Calculated properties

With r²SCAN+rVV10, we obtain for GaEt3 adsorbed on bare Pt(111) (coverage 0.94 per nm², intact) (remark: at best metastable, as a reacted form is lower in r2SCAN+rVV10) a shortest adsorbate–surface Ga–Pt distance of 2.69 angstrom, a largest Δd(Ga-C) on adsorption of 0.030 angstrom and a largest Δd(C-H) on adsorption of 0.020 angstrom.